Simulation summary

Compound; Symmetry; Case; Method; λep; Electron mean free path at room temperature [nm]
W3Ta; Ama2; -; DFT (r2SCAN); 0.570; 4.308
Y2NiCu; Amm2; cell parameters taken from La2NiCu; DFT (r2SCAN); 0.407; 4.523
ordered Hf0.75Zr0.25; Pmm2; -; DFT (r2SCAN); 0.408; 4.988
ordered Ti0.75Zr0.25Ru; Pmmm; -; DFT (r2SCAN); 0.152; 31.12